TlInF6 in R-3, rhombohedral (at the lattice parameters of TlGaF6) was studied in HSE06 hybrid DFT, where its calculated bandgap energy equals 4.85 eV.
Within DFT-LDA, Cu4ScInAl2S4Se4 in C2, monoclinic (biaxially strained by +2% in the (100) plane, cell otherwise fixed) is found to have a calculated bandgap energy of 0.87 eV.
Ca2AlGaSn2H2 in P3m1 was studied in HSE06 hybrid DFT, where its calculated bandgap energy equals 0.77 eV.
Within DFT (PBEsol), Sc4P3S in Cmmm, orthorhombic (+0.8% (100) biaxial strain) is found to have a calculated bandgap energy of 0.00 eV.
Within PBEsol+U, sodium lanthanum titanate in P4/mmm, tetragonal (-1.6% [110] uniaxial strain) is found to have a calculated bandgap energy of 2.53 eV.
ordered Cd0.5Zn0.5Te in P-4m2, tetragonal (+3% [110] uniaxial strain) was studied in HSE06 hybrid DFT, where its calculated bandgap energy equals 1.65 eV.
zirconium(IV) molybdate in P-3m1, trigonal (external pressure of 4.5 GPa) was studied in r2SCAN0, where its calculated bandgap energy equals 5.44 eV.
Ti3C in Pnma, orthorhombic was studied in HISS, where its calculated bandgap energy equals 0.00 eV.